DFT results

Formula; Space group; System; Method; Remark; Interatomic distance for the most elongated Co–Co neighbor pair under 12.5% tensile strain [Å]; Interatomic distance for the most elongated Co–Co neighbor pair under 15% tensile strain [Å]; Interatomic distance for the most elongated Co–Co neighbor pair under 17.5% tensile strain [Å]; Interatomic distance for the most elongated Co–Co neighbor pair under 20% tensile strain [Å]; Interatomic distance for the most elongated Co–Co neighbor pair under 22.5% tensile strain [Å]; Interatomic distance for the most elongated Co–Co neighbor pair under 25% tensile strain [Å]
CoAl; Pm-3m; in tension along [100], other stresses relaxed; DFT (r2SCAN); run without spin, though a magnetic state lies lower at the highest stress; 3.172; 3.243; 3.313; 3.384; 3.454; 3.525